Computed values

PBEsol+U run on Cr2F5 (chromium(II,III) fluoride) [C2/c, no. 15], neutral Cu interstitial, calculated in a cell of 28 atoms finished: calculated widest band gap in the vicinity of the Fermi level = 1.026 eV, calculated E_LUMO − E_HOMO = 0.060 eV
HSE06@PBE run on ordered SnS1.75Se0.25 [Pm, no. 6] finished: calculated widest band gap in the vicinity of the Fermi level = 1.653 eV, calculated E_LUMO − E_HOMO = 1.653 eV
DFT-PBEsol run on AgTlTe [Pnma], neutral Te vacancy, 24-atom cell finished: calculated widest band gap in the vicinity of the Fermi level = 0.256 eV, calculated E_LUMO − E_HOMO = 0.256 eV
HSE03 run on ordered YSc0.5In0.5N2 [I4/mmm, no. 139], neutral In vacancy, calculated in a cell of 32 atoms (remark: doubtful: the moment doesn't fit the electron count, so bands are partly filled on this k-mesh) finished: calculated widest band gap in the vicinity of the Fermi level = 0.280 eV, calculated E_LUMO − E_HOMO = 0.000 eV, cell spin magnetic moment = 1.251 μ_B, largest local spin magnetic moment μ_spin = 0.229 μ_B
DFT-PBEsol run on Al3AsSb2 [Cm, no. 8], neutral Sb vacancy, calculated in a cell of 30 atoms finished: calculated widest band gap in the vicinity of the Fermi level = 0.398 eV, calculated E_LUMO − E_HOMO = 0.000 eV
WC run on Ge3TiO8 [C2/m, no. 12], Bi at the Ge position (site 1 of 2), 11.1% Bi-doped (remark: doubtful) finished: calculated widest band gap in the vicinity of the Fermi level = 0.624 eV
DFT-PBE run on SiO2 (silica) [P1, no. 1] finished: calculated widest band gap in the vicinity of the Fermi level = 6.252 eV, calculated E_LUMO − E_HOMO = 6.252 eV; vs lab value: SiO2 (phase not stated): band gap = 9.0 eV (300 K)
DFT (LDA) run on ordered InSe0.5S0.5 [P-6m2, no. 187], I at the Se position, 1 out of 8 (remark: doubtful: the moment doesn't fit the electron count, so bands are partly filled on this k-mesh) finished: calculated widest band gap in the vicinity of the Fermi level = 0.242 eV, calculated E_LUMO − E_HOMO = 0.000 eV